DFT results

* Ba3SrNb2O9 (space group P-3m1), biaxial ε∥ = -2.4%, (0001) plane: PBEsol E_strain 11.26 meV atom⁻¹, mean biaxial stress (tension positive) -5.028 GPa